Computed values

The (100) facet of Na₂O₄W (#227) was studied in r²SCAN (remark: may be polar), where its E_surf equals 1.40 J/m².
The (110) facet of CdMg₂Se₂Te (#36) was studied in r²SCAN+rVV10, where its E_surf equals 0.47 J/m².
The (411) facet of Ba₃Nb₄O₁₂ (#229) was studied in r²SCAN, where its E_surf equals 1.11 J/m².
The (001) surface of CsCd4P3 (P4/mmm) was studied in r²SCAN+rVV10 (remark: may be polar), where its E_surf equals 0.65 J/m².
The (10-1) surface of Cu3AsSe3S (Cm) was studied in r²SCAN, where its E_surf equals 0.32 J/m².
Within r²SCAN, the (107) facet of Al₃Co₂ (#139) is found to have an E_surf of 1.92 J/m².
The (11-3) facet of CNbTi₂ (#12) was studied in r²SCAN, where its E_surf equals 2.10 J/m².
Within LDA, the (100) facet of PtSrZn (#62) is found to have an E_surf of 0.98 J/m².